At the MACE-MPA-0 (machine-learned potential) level, Ti2ZrMoSi4 in C2/m shows a Hill shear modulus of 57.02 GPa, an E$_{VRH}$ of 150.6 GPa, a Poisson's ratio (Voigt–Reuss–Hill average) of 0.320, an aggregate compressional wave velocity V$_{P}$ of 6.475 km s⁻¹, a S-wave velocity of the polycrystalline material of 3.330 km s⁻¹ and a Debye temperature from elastic constants of 441.0 K.
At the MACE-MPA-0 (machine-learned potential) level, Pd6GeSi2 in P-6 (+3% biaxial strain in the (0001) plane) shows a total energy per atom referenced to zero strain of 8.578 meV atom⁻¹ and an average in-plane stress (tensile positive) of 2.827 GPa.